Formula  Space group  System  Theory  Remark  Result
Cd2Ag3  Immm  -1.5% uniaxial strain along [001]  AM05  -  volume 17.8 Å³/atom
Rb<sub>2</sub>Li<sub>4</sub>PSb  Pmm2  -  PBEsol  -  mean electron effective mass 0.24 m_e
InAl2N3  P-3m1  -  WC  -  calculated smallest direct gap 2.924 eV
InSbS  C2/m  -  HSE06+D3(BJ)  -  calculated band gap 1.26 eV
MnNiCu<sub>2</sub>  I-4m2  -  MACE-MPA-0 (machine-learned potential)  without LO-TO splitting  highest zone-center phonon frequency 230 cm-1
ScNiRhSi<sub>2</sub>  I-4m2  -  HSE06  -  bulk modulus 170 GPa
double perovskite LiLa<sub>2</sub>NbO<sub>6</sub>  -  -  LDA  -  mean electron effective mass 1.96 m_e
CmPt2  Fd-3m  -  optPBE-vdW  -  density of states within about 0.2 eV of the Fermi level 0.502 states/eV per atom; spin polarisation near the Fermi level 2.87 %; largest spin moment on one atom 6.710 μB
MoCu<sub>2</sub>  I4/mmm  -  PBEsol  -  lowest optical phonon at the zone centre (negative if imaginary) 156.9 cm⁻¹; resistivity from phonons at 300 K (in the basal plane) 8.419 μΩ cm; resistivity from phonons at 300 K (along c) 20.32 μΩ cm; electron-phonon coupling constant λ 0.478; electrons' mean free path at 300 K 7.089 nm
PdGeS<sub>4</sub>  P2/m  P = 2 GPa  r²SCAN+rVV10  -  lowest optical phonon at the zone centre (negative if imaginary) 128.6 cm⁻¹
cubic ZnO<sub>2</sub>  -  biaxially strained by +1% in the (001) plane  PET-OMat-S (machine-learned potential)  without LO-TO splitting  highest zone-center phonon frequency 842 cm-1
HfTiPdCu  P4mm  -  PBEsol  -  phonon-limited resistivity at 300 K 18.3 μΩ cm
CsScBiH  P3m1  -  SG4  -  lowest optical phonon at the zone centre (negative if imaginary) 47.33 cm⁻¹
Ga<sub>4</sub>PAsSb<sub>2</sub>  R3m  P = 1.5 GPa  PBEsol  -  volume 24.3 Å³/atom
PbCd<sub>3</sub>SeS<sub>3</sub>  Cm  -  SevenNet-0+D3(BJ) (machine-learned potential)  -  volume 28.2 Å³/atom
RbScTe<sub>2</sub>  R-3m  -  r2SCAN  -  lattice constant a 4.332 Å; lattice constant c 25.34 Å; density 4.666 g/cm³; mean distance to the nearest neighbour 3.134 Å; mean distance from Te to its 3 nearest neighbours 2.971 Å